Simulation summary

1. NiTi2Te4 (space group P2/c): r2SCAN formation enthalpy -0.64 eV/atom
2. Pb6Zr5Se16 (space group C2/m): rev-vdW-DF2, with faces that a learned potential relaxed and DFT didn't nanoparticle formation energy ΔE_f at a size of 5 nm, using slab models relaxed only with a machine-learned interatomic potential -0.887 eV/atom
3. Al3O3(PO4) (space group R3m): r2SCAN net magnetic moment μ 0.00 μB/atom
4. ScInTe2 (space group R-3m), (0001) surface: r2SCAN ionization energy 3.65 eV